DFT results

Calculations on an O vacancy with added H and OH near the interface of amorphous SiO2 on amorphous InGaZnO4 (model 2) (d_int = 5.7 Å (in a-SiO2, from interface #1)) with DFT-r2SCAN (remark: one site in one model; shallow levels aren't counted; a lower structure may be missing) yield an equilibrium charge state over the entire bandgap of amorphous InGaZnO4 of 0.00 e.